Within DFT (r2SCAN), a (10$\bar{1}$7) slab of Ni$_{3}$Pd$_{4}$ (R$\bar{3}$m) is found to have a work function Φ of 4.89 eV.
Within DFT (r2SCAN), a (001) slab of NdScSi (I4/mmm) is found to have a work function Φ of 2.43 eV.